formula, symmetry, case, method, remark, result
MgCdHgSe3, C2221, -, PBEsol+D3(BJ), doubtful: this method may have relaxed the cell to another structure than the given one, hole mass (harmonic mean over directions) 0.444 m_e
anti-K2NiF4-type As2Ca4O, -, -1.5% (100) biaxial strain, vdW-DF-cx, -, hole mass (harmonic mean over directions) 0.350 m_e
AlB2P2Sb, P3m1, -, PBEsol, doubtful: the gap is so narrow that the bands may be inverted, hole mass (harmonic mean over directions) 0.286 m_e
C26H16O2, P21/c, at 1 GPa, r2SCAN+D4, -, hole mass (harmonic mean over directions) 1.642 m_e
Cu2MgS4Si, I-42m, -, LDA, -, hole mass (harmonic mean over directions) 0.591 m_e; shear modulus (Hill average) 29.74 GPa; Young's modulus (Hill average) 80.50 GPa; elastic constant C11 121.7 GPa; elastic constant C12 84.90 GPa
GeI6Mn2, C2/m, -, MVS, -, hole mass (harmonic mean over directions) 0.775 m_e; largest spin moment on one atom 4.500 μB
AgHS, Pmc21, -, LDA, -, hole mass (harmonic mean over directions) 0.597 m_e
IKNiO6, P312, [0001] axis strained uniaxially by +2.4%, PBEsol, doubtful, hole mass (harmonic mean over directions) 4.470 m_e
Pb2ScBiO6, Fm-3m, -, WC, doubtful, hole mass (harmonic mean over directions) 1.548 m_e
AgAlTe2, I-42d, +1.5% (100) biaxial strain, r²SCAN, -, "hole mass (harmonic mean over directions) 0.329 m_e; energy relative to the unstrained cell 2.237 meV/atom; mean in-plane stress, positive in tension 0.772 GPa"
ordered Hf0.75Zr0.25O2, P-4m2, -3% (001) biaxial strain, PBEsol, -, "hole mass (harmonic mean over directions) 1.102 m_e; energy relative to the unstrained cell 39.80 meV/atom; mean in-plane stress, positive in tension -19.91 GPa"
ordered MgTe0.2Se0.8, Immm, -, PBEsol, -, hole mass (harmonic mean over directions) 0.420 m_e; shear modulus (Hill average) 41.09 GPa; Young's modulus (Hill average) 100.8 GPa; Poisson's ratio (Hill average) 0.226; longitudinal speed of sound in a polycrystal 5.139 km/s
LuO6TaTi, P-31c, -, PBEsol, -, hole mass (harmonic mean over directions) 1.590 m_e; shear modulus (Hill average) 84.13 GPa; Young's modulus (Hill average) 217.1 GPa; elastic constant C11 337.5 GPa; elastic constant C12 153.2 GPa
GeO3Ti, P4mm, pressurized to 8 GPa, AM05, -, hole mass (harmonic mean over directions) 0.538 m_e
Na2SSe3Ta2, P3m1, +2% (0001) biaxial strain, GLLB-SC, -, hole mass (harmonic mean over directions) 0.785 m_e
As3Be4Cs, P4/mmm, "+3% strain along [001], no Poisson relaxation", mBEEF, -, "hole mass (harmonic mean over directions) 0.294 m_e; energy relative to the unstrained cell 3.774 meV/atom; uniaxial stress, positive in tension 2.156 GPa"